Calculated properties

compound  case  functional  remark  adsorption energy of the intact molecule, negative when bound [eV]
amorphous SiO2 with 4.1 OH per nm²  Co(CO)3(NO) adsorbed on a full inhibitor layer of (dimethylamino)trimethylsilane (bound by SiMe3(NMe2) + H* → SiC3H9* + C2H7N; 2.8 per nm²), 1.45 nm² cell  ωB97M-V//r2SCAN+rVV10  not checked against measurements; its electronic state is in doubt; one patch of a glass that a learned potential made; the slab has a lower form  -0.53
bare Cu(111)  H2O adsorbed on a full inhibitor layer of 1,3-dimethylimidazol-2-ylidene (bound by IMe → C5H7N2* + ½ H2; 3.4 per nm²), 1.48 nm² cell  rev-vdW-DF2//r2SCAN+rVV10  r2SCAN+rVV10 missed its lab check on layers' densities and losses  -0.42
pristine Co(0001)  bis(2,4-dimethylpentadienyl)ruthenium adsorbed, simulation cell cross-section 1.47 nm²  rev-vdW-DF2//r2SCAN+rVV10  this method missed its lab check on desorption; a lower, reacted state exists  -0.99
pristine W(110)  tetraisopropoxohafnium adsorbed on a full inhibitor layer of butanethiol (bound by BuSH → C4H9S* + ½ H2; 6.1 per nm²), less one molecule per cell,, simulation cell cross-section 1.48 nm²  r2SCAN+rVV10  not checked against measurements; the reference layer relaxed to a lower form  -0.75
OH-terminated hexagonal La₂O₃(0001) at a coverage of 10.0 OH nm⁻²  (cyclopentadienyl)tris(dimethylamido)hafnium adsorbed, simulation cell cross-section 1.20 nm²  optB88-vdW//r2SCAN+rVV10  not checked against measurements; includes a rearrangement of the surface; the slab has a lower form; the surface has many forms, and lower ones may exist  -1.37
amorphous HfO₂ surface with an OH density of 6.7 nm⁻²  butylsilane adsorbed, simulation cell cross-section 1.19 nm²  ωB97M-V//r2SCAN+rVV10  not checked against measurements; one patch of a glass that a learned potential made  -0.94
pristine Mo(110)  MoO2Cl2 adsorbed on a full inhibitor layer of 1,3-diisopropylimidazol-2-ylidene (bound by IiPr → C9H15N2* + ½ H2; 2.0 per nm²), simulation cell cross-section 1.54 nm²  r2SCAN+rVV10  not checked against measurements; the adsorbed precursor is ionized, so this holds only at about one per cell; the reference layer relaxed to a lower form  -1.46
bare Pt(111)  H2 adsorbed on a full inhibitor layer of acetic acid (bound by AcOH → C2H3O2* + ½ H2; 7.2 per nm²), 1.67 nm² cell  RPBE//r2SCAN+rVV10  r2SCAN+rVV10 missed its lab check on layers' densities and losses; a bond of the adsorbed molecule is much longer than in the gas  0.54
bare Ru(0001)  tricarbonyl(trimethylenemethane)ruthenium adsorbed on a full inhibitor layer of benzenethiol (bound by PhSH → C6H5S* + ½ H2; 1.9 per nm²), less one molecule per cell,, 1.57 nm² cell  rev-vdW-DF2//r2SCAN+rVV10  not checked against measurements  -3.14
pristine Rh(111)  MoO2Cl2 adsorbed, simulation cell cross-section 0.99 nm²  optB88-vdW//r2SCAN+rVV10  not checked against measurements; its electronic state is in doubt; r2SCAN+rVV10's magnetism here may be an artefact  -1.79
amorphous Al2O3 with 7.2 OH per nm²  trimethylindium adsorbed on a full inhibitor layer of aniline (bound by aniline + OH* → C6H6N* + H2O; 4.5 per nm²), less one molecule per cell,, 1.11 nm² cell  r2SCAN+rVV10  not checked against measurements; one patch of a glass that a learned potential made; the slab has a lower form  -1.21
TiN(100) (clean surface)  MoCl5 adsorbed on a full inhibitor layer of 1,3-diisopropylimidazol-2-ylidene (bound by IiPr → C9H15N2* + ½ H2; 1.7 per nm²), simulation cell cross-section 1.78 nm²  rev-vdW-DF2//r2SCAN+rVV10  not checked against measurements; its electronic state is in doubt  -3.32
amorphous MoO3 with 4.1 OH per nm² (a model of molybdenum's native oxide), carrying the product of Ru(chd)(CO)3 → Ru(chd)(CO)2* + CO  H2 adsorbed, 1.46 nm² cell  rev-vdW-DF2//r2SCAN+rVV10  not checked against measurements; one patch of a glass that a learned potential made; the precursor's own reaction is doubtful  -0.05
hydroxylated monoclinic ZrO₂(1̄11), with 4.5 bridging OH per nm², carrying the product of O-H* + MoO₂Br₂ → O-MoO₂Br* + HBr  H2 adsorbed, simulation cell cross-section 1.33 nm²  ωB97M-V//r2SCAN+rVV10  not checked against measurements  -0.20
amorphous Si₃N₄ surface with 4.3 NH₂ nm⁻² and 4.3 NH nm⁻²  Mo(CO)6 adsorbed on a full inhibitor layer of octylphosphonic acid (bound by OctPO3H2 + NH2* → PC8H18O3* + NH3; 4.3 per nm²), simulation cell cross-section 1.16 nm²  ωB97M-V//r2SCAN+rVV10  not checked against measurements; one patch of a glass that a learned potential made; the slab has a lower form  -0.54
pristine Ir(111)  Mo(CO)6 adsorbed, simulation cell cross-section 1.02 nm²  RPBE//r2SCAN+rVV10  not checked against measurements  0.46